| Compound | Space group | Case | Functional | Remark | Result |
|---|---|---|---|---|---|
| GaTaHfC | P-3m1 | In_Ga defect, sublattice concentration 1/8 | r2SCAN | - | density of states N(E) averaged over approximately E_F ± 0.4 eV 0.302 states/eV per atom |
| CuPt3Ca2 | R-3m | - | optB88-vdW | - | atomic volume 18.5 Å³ per atom |
| Rh4NiZn | C2/m | (010) surface, 3.9 Å film | BLYP+SOC | - | net spin moment 0.28 μB per atom |
| β-tungsten diphosphide | - | Se_W defect, sublattice concentration 1/12 | r2SCAN | - | substitution energy 4.02 eV |
| MgPtSn | P-62m | - | PBEsol | without LO-TO splitting | highest-frequency Γ mode without LO–TO splitting 252 cm⁻¹ |
| Bi3As5Te6 | Pm | - | PBEsol | - | ρ 7.409 g/cc; average nearest-neighbor distance 2.836 Å; lattice constant a 7.184 Å; unit cell dimension b 4.159 Å; length of lattice vector c 13.47 Å; lattice parameter β (conventional cell) 100.3 ° |
| tellurium disulfide | C2 | - | HSE06+D3 | - | m_e* 1.18 m_e |
| ordered In0.25Ga0.125Al0.625As | Pm | Zn_Al defect (site 5 of 5), sublattice concentration 1/10 | LDA | doubtful: it includes the strain energy of another functional's geometry | substitution energy 1.44 eV |
| β-antimony tetroxide | - | (001) surface plane, t_film = 3.9 Å | GAM | - | γ_surf 0.64 J/m² |
| Ag5Ba3 | - | (110)-oriented film, ~9 Å thick, outermost Ba replaced by Ca | r2SCAN | - | density of states N(E) averaged over approximately E_F ± 0.2 eV 0.462 states/eV per atom |
| ordered Ta0.2Nb0.8Ru | P4/m | (101) surface plane, t_film = 11.2 Å | HISS | - | calculated E_g 0.00 eV |
| AlTa2C MAX phase | - | Co_Ta defect, sublattice concentration 1/16 | MS0 | doubtful: it includes the strain energy of another functional's geometry | substitution energy 2.35 eV |